DFT results

An O atom (bonded to 3 Ga; 3.43 Å from the defect) at an O vacancy (charge +2; the missing O was bonded to 3 Ga; nearest metals Ga at 1.8 Å, Ga at 2.5 Å, Ga at 2.5 Å, Ga at 2.5 Å and Ga at 3.1 Å) in Ga2O3 with an amorphous structure was studied in HSE06 on r²SCAN geometries (remark: such values missed their lab check; a learned potential made the glass; includes a lasting rearrangement of the glass), where its nuclear quadrupole coupling constant C_Q of ¹⁷O equals 6.45 MHz.
Within r²SCAN+rVV10 in VASP, a single W adatom on Cu(111) with Sb in a quarter of its top layer (remark: not checked against measurements; the adatom is metastable, as it's lower once it enters or rearranges the surface; functionals disagree on its spin; the added element's arrangement is assumed) is found to have a minimum activation energy for surface diffusion by hopping of 0.429 eV.
Within r2SCAN, an N atom (bonded to 6 Ta at 2.19 to 2.32 Å; 3.2 Å from the defect's centre; 2.2 Å into the electrode from the electrode's outer plane) at an N vacancy (4.4 Å into the electrode from the electrode's outer plane) in a stack of TaN(001)/amorphous SiO2/TaN(001) with an excess of 4.0 O atoms nm⁻² (remark: one small model of the interface) is found to have a ground-state net Bader charge on the nitrogen atom of -1.82 e.
a single Ni adatom on the adsorbate-free W-terminated WC(0001) face was studied in transition-state theory on rev-vdW-DF2 with r²SCAN+rVV10's prefactor (remark: the same calculation in r2SCAN+rVV10 missed its lab check on barriers), where its surface-diffusion hop rate per path, lowest-barrier direction, 25 °C equals 94000 s⁻¹, its surface-diffusion hop rate per path, lowest-barrier direction, 100 °C equals 3.1e+06 s⁻¹, its surface-diffusion hop rate per path, lowest-barrier direction, 250 °C equals 1.7e+08 s⁻¹ and its surface-diffusion hop rate per path, lowest-barrier direction, 400 °C equals 1.6e+09 s⁻¹.